Simulation summary

[HSE06 on r²SCAN+rVV10 geometries] Zr substituting for Hf at the 180° domain wall on (010) in ferroelectric orthorhombic (Pca2_1) HfO₂, tetragonal pattern kept, polar layers in register, -2% biaxial strain across the polar axis, charge 0, defect at (0, 0, 0) of the non-polar parent cell, one defect per 52 Å² of wall, wall moving with O staying in its cation tetrahedron (remark: not checked against measurements): easier-direction activation barrier for a domain-wall step across the defect = 0.100 eV, energy barrier for the domain wall to step through the defect in the harder direction = 0.125 eV, overall activation energy for the domain wall to cross the defect, easier direction = 0.162 eV, overall energy barrier for the domain wall to pass the defect, harder direction = 0.163 eV, clean-wall barrier for an equal wall area = 0.136 eV
[r²SCAN on r²SCAN+rVV10 geometries] Ru(0001) with 1 ML of H in fcc sites, surface Ru atom (bonded to 4 H and 9 Ru, and to Si of the adsorbate; 0.3 Å above the adsorbate-free surface's top heavy atom; one of 2 alike) beside intact adsorbed SiH2(NEt2)2, adsorption density 0.63 nm⁻² (remark: at best metastable, as a reacted form is lower): initial-state Bader charge of Ru (no core hole) = 0.04 e, Bader charge on core-ionised Ru, counting the hole's positive charge = -0.26 e
[r²SCAN] non-crystalline In-Ga oxide of metal composition In:Ga = 1:2, In atom (with a share of the trapped electrons; neighbours O at 2.08, 2.30, 2.33, 2.39 and 2.41 Å; nearest metal In at 2.92 Å; 2.48 Å from the defect) at interstitial H (charge -1; as a hydroxyl; nearest metals In at 2.5 Å, In at 2.5 Å, In at 2.5 Å, Ga at 2.9 Å and Ga at 3.1 Å) (remark: not checked against measurements; a learned potential made the glass; metals trap two of the electrons, and in HSE06 such forms are almost never as stable as charge +1; includes a lasting rearrangement of the glass; without the cell's charged background, about 0.2 eV higher per unit of positive charge; with the core hole its sign may differ): In 1s binding energy shift in the initial-state approximation, relative to the In mean in the pristine film = 0.12 eV, initial-state In 1s core-level shift (CLS) from the same atom's binding energy in the pristine structure = -0.15 eV
[LAK on r²SCAN geometries] non-crystalline In-Ga oxide of metal composition In:Ga = 3:1, O atom (of a hydroxyl; neighbours In at 2.16 Å (which has 6 O), In at 2.24 Å (4 O); H at 0.973 Å; 0.97 Å from the defect) at interstitial H (charge -1; as a hydroxyl; nearest metals In at 2.5 Å, Ga at 2.7 Å, In at 2.8 Å, In at 2.8 Å and In at 3.1 Å) (remark: such values missed their lab check; a learned potential made the glass; metals trap two of the electrons, and in HSE06 such forms are almost never as stable as charge +1): C_Q (e²qQ/h) of ¹⁷O = -6.91 MHz, electric-field-gradient (EFG) asymmetry η = 0.37
[PBEsol on rescaled r²SCAN geometries] TaSi2 (P6222), S trapped at a vacancy of Si (remark: not checked against measurements): base-10 logarithm of the number of vacancies per host atom needed to bind half of the sulfur atoms at 100 °C = -85.7, base-10 logarithm of the number of vacancies per host atom needed to bind half of the sulfur atoms at 400 °C = -47.5, base-10 logarithm of the number of vacancies per host atom needed to bind half of the sulfur atoms at 800 °C = -29.7
[PBE0-D3(BJ)//ωB97X-D3(BJ)] gaseous CoCp(C2Me2)⁺, quartet, cation of: (2-butyne)(cyclopentadienyl)cobalt (remark: the doublet is spin-contaminated, so the true gap may differ much): doublet-state electronic energy with respect to the quartet state = 0.44 eV
[r²SCAN] beta-Ga₂O₃ (C2/m, monoclinic), substitutional cadmium on the gallium site (Cd_Ga), Ga site surrounded by 6 O atoms averaging 2.00 Å away, m_tot(q = 0) = 1 μB, m_tot(q = -1) = 0 μB (remark: from an extrapolated curve; such values missed their lab check): relaxation energy in charge state 0, from the equilibrium geometry of charge state -1 = 0.49 eV, Huang–Rhys factor for lattice relaxation after the charge-state change -1 → 0, evaluated in charge state 0 = 10
[r²SCAN+rVV10] Si₀.₅Ge₀.₅(100) p(2×2) buckled-dimer surface with 8.2 H atoms nm⁻² adsorbed on the initially clean surface, simulation cell with a 1.23 nm² cross-section parallel to the surface (remark: a rebuilt layer, which a real surface needn't reach; from a provisional projection; one random arrangement of the alloy): average ICOHP of intact back bonds to Ge and Si before modification, for surface Si that bonds to 1 added H = -5.56 eV, average ICOHP per intact back bond to Ge or Si on the modified surface, for surface Si coordinated by 1 added H = -5.31 eV
[HSE06 on r²SCAN geometries] non-crystalline Ga-Zn oxide of metal composition Ga:Zn = 2:1, O atom (bonded to 1 Ga and 2 Zn; to 1 Ga and 3 Zn without the defect; 2.48 Å from the defect) at an O vacancy holding one H (charge -1; as H on metal; the missing O was bonded to 2 Ga and 1 Zn; nearest metals Ga at 1.7 Å, Zn at 2.0 Å, Ga at 2.5 Å, Zn at 3.0 Å and Ga at 3.1 Å) (remark: such values missed their lab check; a learned potential made the glass; metals trap two of the electrons): C_Q (e²qQ/h) of ¹⁷O = 5.95 MHz
[PBEsol ΔSCF on r²SCAN+rVV10 geometries] hydroxylated α-Al2O3(0001), with 15.3 bridging OH per nm², Si atom (in C4H10O2Si; bonded to 2 O, and to 2 O of the surface) of the adsorbed product of the step O-H* + O-Si(OEt)3* → (O)2Si(OEt)2* + EtOH (earlier: Si(OEt)4 binds at O-H and loses OEt as EtOH), coverage 0.73 per nm² (remark: its lab check passed, but had no case like this; the product may have lower forms): Si 2p3/2 BE (vs. E_vac of the adsorbate-free surface, one-point calibration to experiment) = 106.24 eV
[PBEsol + Kubo-Greenwood] Ru₂Al₃ (I4/mmm, tetragonal), randomly located nitrogen interstitial defects (N_i), 6.0 defects per 100 lattice sites, static lattice, directionally averaged (remark: not checked against measurements; over 15% unsure, as the sampled cells differ; the true value may be far higher, owing to localization): residual resistivity ρ0 = 313 micro-ohm cm, concentration-normalised residual resistivity of the defects = 52 μΩ cm per % of sites
[r²SCAN+rVV10] perovskite BaTiO3 with 2 Bi for Ba and 2 Sc for Ti in 8 formula units, one quasi-random cell, stress-free (remark: not checked against measurements): E − 0.75 E(perovskite BaTiO₃) − 0.25 E(perovskite BiScO₃) = 30.5 meV per formula unit
[r²SCAN+rVV10] α-cristobalite SiO2(101) with 4.9 single silanols per nm², reaction O-Pd(acac)* + HCOOH → O-Pd(O2CH)* + Hacac (co-reactant's ligand exchange; following O-H* + Pd(acac)2 → O-Pd(acac)* + Hacac; the grafted Pd is bonded to one O and one OH of the surface), 1.63 nm² cell: net charge on the reacting H atom from Hirshfeld population analysis of the transition state = 0.10 e
[r²SCAN on HSE06 geometries] ferroelectric orthorhombic HfO₂, complex formed by hydrogen at an interstitial site and substitutional titanium on the hafnium site (Hᵢ–Ti_Hf), charge +2, spin 1/2, about C1 symmetry, nucleus: Hf with 7 O at 2.11 to 2.22 Å, 2.16 Å from the atom with the most spin (remark: the electron may be partly the host's own): Voronoi spin population of the atom = -0.007 electrons
[harmonic transition-state theory on r²SCAN+rVV10//rev-vdW-DF2] reaction Rh(cod)(Cp)* → Rh(cyclo[CCH2CH2CHCHCH2CH2CH])(Cp)* + H* on Rh(211) precovered with 7.9 O per nm², 1.78 nm² cell, cod: 1,5-cyclooctadiene (remark: the same calculation in rev-vdW-DF2 missed its lab check on clean surfaces' barriers; the barrier may be too high, as the path starts above the reactants' lowest state; the layer rearranges into a higher form than its reference, and a lower one may exist; the slab's lower magnetic state isn't used; may be too fast, as any rise to the separated fragments isn't counted): log10(sr) at 300 °C, with sr the reactive sticking coefficient without blocking by the layer = 0.0
[DD-PBE0 on HSE06 geometries] wurtzite GaN, substitutional mercury on the gallium site (Hg_Ga), charge 0, spin 1/2, about Cs symmetry, nucleus: Ga with 4 N at 1.94 to 1.95 Å, 1.95 Å from the atom with the most spin: e²qQ/h for ⁶⁹Ga = 12.8 MHz, Voronoi spin population of the atom = -0.003 electrons
[transition-state theory on r²SCAN+rVV10] methylated silica glass (SiCOH) with three Si atoms per methyl group (simulation cell Si₃₀C₁₀O₅₅H₃₀), reaction Si-O + HBr → Si-Br + H-O of one molecule with one Si-O bond, one bond chosen as representative, 1.62 Å long, coordination 4 O at the attacked Si and 2 Si at the leaving O, angle at that O 137° (remark: not checked against measurements; the glass is a bond-switching model; may be several orders of magnitude too high; rough, as the saddle's unstable mode wasn't resolved; the attacked bond doesn't fully break; no tunnelling or back reaction): log₁₀ k (k in s⁻¹, from the reactant complex, 25 °C) = -12.9, common logarithm of the rate per bond in s⁻¹ at sorption equilibrium with 1 bar of gas at 25 °C = -20.9
[PBEsol ΔSCF on HSE06 geometries] monoclinic HfO₂(001) slab supported on non-crystalline SiO₂, O atom (bonded to 1 Al at 1.90 Å and 2 Hf at 2.15 to 2.19 Å; bonded to the added Al; 1.8 Å into the monoclinic HfO2 from the interface) at an O vacancy with 2 Al in place of 2 Hf beside it (charge -2; 1.3 Å into the monoclinic HfO2 from the interface) in a stack (remark: atoms' shifts narrowly missed their lab check; one small model of the interface; includes a wider rearrangement of the stack): O 1s core-level shift relative to the same atom in the defect-free structure = -0.51 eV, O 1s ΔBE, initial-state part (with defect minus without, same atom) = -0.43 eV, O 1s chemical shift due to final-state effects, relative to the same atom in the defect-free system = -0.08 eV
[r²SCAN] ordered Hf₀.₅Zr₀.₅O₂ (Pc, monoclinic), complex formed by substitutional silicon on the hafnium site and substitutional silicon on the hafnium site (Si_Hf–Si_Hf), polar orthorhombic phase, Hf and Zr in alternate (001) planes, charge 0, C1 symmetry, local vibrational mode: the 2nd highest of 3 found about its light atoms, mainly a stretch of O-Si (remark: its lab check passed, but had no case like this; may lie within the host's longitudinal optical band): vibrational frequency in the harmonic approximation = 795 cm-1, harmonic frequency calculated in the 96-atom host supercell with one k-point = 815 cm-1, ω_harm (both defect Si atoms as ³⁰Si instead of ²⁸Si) = 793 cm-1
[ωB97M-V/SMD//B3LYP-D4] the aqueous cleavage of the Ge-Si bond of GeH2(SiH3)-SiH3 (a cluster model of SiGe) by OH⁻, 4 further explicit waters, etchant at 1 mol/L, direct path with no adduct (remark: this method missed its lab check; ωB97M-V's barriers for Ge and SiGe are far above those from measured etch rates): gas-phase electronic contribution to ΔG‡ at 25 °C = 39.9 kJ mol⁻¹, ΔΔG‡_solv (continuum model, 25 °C) = 37.0 kJ mol⁻¹, zero-point component ΔE_ZPE of the Gibbs activation energy at 25 °C = -6.4 kJ mol⁻¹, thermal contribution to the activation enthalpy (excluding zero-point energy) at 25 °C = 2.0 kJ mol⁻¹, entropic barrier −TΔS‡ at 25 °C = 47.5 kJ mol⁻¹
[r²SCAN+rVV10] wurtzite AlN with Sr on 4.17% of the cation sites and Hf on 4.17% of the cation sites, stress-free, one quasi-random Al44Sr2Hf2N48 cell, uniform polarization reversal through the layered hexagonal structure (remark: not checked against measurements): energy barrier to polarisation reversal, ΔEb = 239.2 meV per formula unit, total energy change on polarization reversal with the dopant configuration frozen = 12.8 meV per formula unit, Psp (half the switching charge along c) = 128.3 μC/cm²
[RPBE//rev-vdW-DF2] reaction HfCp2Cl2(g) + SiCl4(g) + 8 H2(g) → HfSi(s) + 5 C2H4(g) + 6 HCl(g) (remark: this method missed its lab check, putting depositions too far uphill): ΔE_elec of reaction = 4.84 eV, reaction Gibbs energy at 200 °C with all gaseous species at partial pressures of 1 bar = 3.76 eV, reaction Gibbs energy at 300 °C with all gaseous species at partial pressures of 1 bar = 3.40 eV, reaction Gibbs energy at 400 °C with all gaseous species at partial pressures of 1 bar = 3.06 eV
[rev-vdW-DF2] bare Al(111), ordered monolayer of the phosphonic acid C12H11O3P (R-PO(OH)2 → RPO3H* + ½ H2, R = biphenyl-4-yl) (remark: this kind of calculation missed its lab check; at one density or more, a proton has passed between the heads, so the equation gives their average form): packing density with the lowest energy per molecule among 3.63, 4.15 and 4.84 = 3.63 molecules/nm²
[rev-vdW-DF2 with HSE06 band edges] ordered Ga₀.₅Al₀.₅Sb (P4̄m2, tetragonal), sodium at an interstitial site (Naᵢ), ordered alloy, chemical potentials referenced to the elemental phases (remark: a lower state may be missing; not checked against measurements): formation energy with the Fermi level at midgap = 0.22 eV, equilibrium charge state for a mid-gap Fermi level = 1 e
[r²SCAN] Ga:Hf₀.₅Zr₀.₅O₂ in the antipolar Pbca phase, 12.5 cation% Ga, with compensating V_O on 3.12% of O sites, +2% biaxial strain relative to the polar phase's (001) plane, lowest-energy orientation for this phase, one Hf₁₄Zr₁₄Ga₄O₆₂ SQS cell (remark: not checked against measurements): minimum pseudocubic lattice parameter = 4.920 angstrom, pseudocubic lattice parameter bpc, with apc ≤ bpc ≤ cpc = 5.127 angstrom, longest pseudocubic lattice parameter = 5.377 angstrom
[optB88-vdW//rev-vdW-DF2] the reaction SiHCl3* → SiHCl2* + Cl* on Co/Si-terminated CoSi(100) precovered with 3.4 CH2CHCH2 per nm², 1.17 nm² cell (remark: the same calculation in rev-vdW-DF2 missed its lab check on clean surfaces' barriers; the barrier may be too high, as the path starts above the reactants' lowest state; the layer rearranges into a higher form than its reference, and a lower one may exist; the barrier may be too low, as DFT didn't follow the whole path): transition-state energy referenced to the vapour-phase reactant = -0.08 eV, transition-state destabilisation relative to the clean surface, both energies referenced to the gas (positive = less stable) = 0.89 eV
[r²SCAN] a Ga vacancy near the interface of Al2O3 on As-terminated In0.5Ga0.5As(001), 2.4 Å into the In0.5Ga0.5As from interface 2, the lower As-terminated (001) face of In0.5Ga0.5As against Al2O3, at a site bonded to 4 As (remark: one site in one model; one charge is only metastable; not converged with the cell's size; the same calculation in HSE06 missed its lab check): ε(-2/-3) − E_VBM, In₀.₅Ga₀.₅As = 0.53 eV
[r²SCAN-D4/SMD//B3LYP-D4] aqueous cleavage of the Si-O bond of Si(CH3)2-O in the ring Si(CH3)2O(SiH2O)2 (a cluster model of a low-k organosilicate) by HF with H3O⁺, 3 additional explicit water molecules, 1 M preassociated etchant, direct pathway without adduct formation (remark: this method missed its lab check): effective activation Gibbs energy at 25 °C (maximum rise above the lowest preceding minimum, reactants included) = 83.5 kJ mol⁻¹, lg(k/s⁻¹) per bond from Eyring theory at 25 °C and c(preassociated etchant) = 1 mol/L = -1.8
[ωB97X-D3(BJ)] gaseous Cr(C6H6)⁺, sextet, cation of: (benzene)chromium: Cr(center)–C(ligand) distance = 2.584 angstrom
[HSE06 ΔSCF] Al₂O₃/Al₀.₂₅Ga₀.₇₅N(0001), N atom (bonded to 2 Ga at 1.87 to 1.98 Å and 2 Al at 1.92 to 1.94 Å; 3.3 Å from the defect's centre; 4.1 Å into the Al0.25Ga0.75N from the interface at the Ga face (0001) of Al0.25Ga0.75N) at an N vacancy (charge +3; 4.0 Å into the Al0.25Ga0.75N from the interface at the Ga face (0001) of Al0.25Ga0.75N) in a stack (remark: atoms' shifts narrowly missed their lab check; one small model of the interface; the glass has partly ordered): N 1s XPS chemical shift relative to the average binding energy inside defect-free Al₀.₂₅Ga₀.₇₅N = 1.34 eV
[HSE06 on r²SCAN geometries] non-crystalline In-Zn oxide of metal composition In:Zn = 1:2, In atom (bonded to 5 O; 2.67 Å from the defect) at interstitial H (charge -1; as a hydroxyl; nearest metals Zn at 2.7 Å, In at 2.7 Å, Zn at 2.8 Å, Zn at 3.1 Å and Zn at 3.1 Å) (remark: such values missed their lab check, which had only other elements; a learned potential made the glass; it may ionize in a larger cell; metals trap two of the electrons, and in HSE06 such forms are almost never as stable as charge +1; includes a lasting rearrangement of the glass): ¹¹⁵In NQCC (C_Q) = 376 MHz
[G0W0@ωB97X-D3(BJ)//ωB97X-D3(BJ)] gaseous SMe, name: methanethiyl radical (remark: not checked against measurements): binding energy of occupied level 1 counted down from the HOMO, degenerate levels counted once = 9.3 eV, binding energy of occupied level 2 counted down from the HOMO, degenerate levels counted once = 9.8 eV, binding energy of occupied level 3 counted down from the HOMO, degenerate levels counted once = 10.9 eV, binding energy of occupied level 4 counted down from the HOMO, degenerate levels counted once = 12.9 eV, binding energy of occupied level 5 counted down from the HOMO, degenerate levels counted once = 13.3 eV, binding energy of occupied level 6 counted down from the HOMO, degenerate levels counted once = 15.1 eV